DFT results

formula, symmetry, theory, remark, result
Ir2VIn, No. 123, r²SCAN, "With all its spins parallel, the crystal lies 2.3 meV per spin above this order in r2SCAN, which is far more than in the model. So its spins don't follow the model, and none of these values can be relied on", Weiss temperature θW 294 K
Zr4Co3In16, No. 123, r²SCAN, -, wavelength of the reflectance dip 560 nm; R at the reflectance dip 52 %
Fr2PuCl6, No. 164, r2SCAN+U, -, depth of the opposite-spin VBM below the overall VBM 0.38 eV; opposite-spin CBM relative to the overall CBM 1.11 eV
SrIr3Si2, P6/mmm, r²SCAN, -, L* (CIELAB colour) 81; a* coordinate in CIELAB color space -1; b* value 0.00; C* 1